ZnSe (zinc monoselenide)
functional: PBEsol
bulk modulus: 66 GPa
experimental value: bulk modulus 62.5 GPa